Computed values

Q: What does HISS give for interstitial oxygen near the 4H-SiC(11-20)/SiO2 interface (on the a-SiO2 side, 0.6 Å from interface 1, bonds to Si: 2 at charge +2, 2 at charge -2) (remark: one site in one model; a metastable level in HSE06; its rebonding leaves an atom further out short of a bond; the defect moves or rebonds away from this site; its depth differs with its charge; the same calculation in HSE06 missed its lab check)?
A: The transition level above valence band of 4H-SiC (0/-1) is 3.12 eV.